Simulation summary

Compound & Space group & System & Functional & Remark & Result \\
\hline
zinc-blende SiGe & - & vacancy–Ga defect pair (V$_{Si}$–Ga$_{Si}$), an ordered alloy, net spin 0 μB at charge -1 and 1 μB at charge -2 & DD-r2SCAN & the same atoms are lower as another defect; the spin is unsure; the pair isn't bound at some charges; such values missed their lab check & photon energy of vertical emission on electron capture at charge -1, if radiative 0.35 eV; vertical optical ionization energy, electron to the conduction band, initial charge state -2 0.54 eV; E$_{em}$^vert (h⁺ capture, initial q = -2) 0.56 eV; vertical optical ionization energy, hole to the valence band, initial charge state -1 0.75 eV \\
4H-SiC & P6$_{3}$mc & substitutional Ir impurity at the Si site (Ir$_{Si}$), on the hexagonal site of Si, net spin 1 μB at charge 0 and 2 μB at charge -1 & r2SCAN & such energies were too low in their lab check & photon energy of vertical emission on electron capture at charge 0, if radiative 0.36 eV; vertical optical ionization energy, electron to the conduction band, initial charge state -1 0.89 eV; E$_{em}$^vert (h⁺ capture, initial q = -1) 1.71 eV; vertical optical ionization energy, hole to the valence band, initial charge state 0 2.25 eV \\